Calculated properties

## monoclinic hafnium oxide (P21/c, no. 14), interstitial Li atom, overall spin moment 0 μB when the defect charge is +1, 1 μB when it is 0
HSE06 + one-dimensional multiphonon theory results
remark: one charge is never the lowest (negative U); from an extrapolated curve; near or past the s-wave limit, so it only shows fast capture; such values missed their lab check badly, and real capture can be far faster
electron trapping cross-section at room temperature, direct multiphonon mechanism, trap charge +1 before capture: 8.5e-14 cm²
electron trapping cross-section at 150 K, direct multiphonon mechanism, trap charge +1 before capture: 7.5e-14 cm²
electron trapping cross-section at 450 K, direct multiphonon mechanism, trap charge +1 before capture: 9.4e-14 cm²
direct multiphonon electron capture coefficient at room temperature for the defect in charge state +1: 7.9e-07 cm³/s
Ea of the electron capture cross section around 300 K, defect initially in charge state +1: 0.01 eV